Calculations on the reaction SiHBr2* → SiBr2* + H* on Si-terminated ZrSi2(021) (axes c < a < b) with optB88-vdW//rev-vdW-DF2 (remark: not checked against measurements) yield an energy change of the surface reaction, each species adsorbed on its own of -0.34 eV.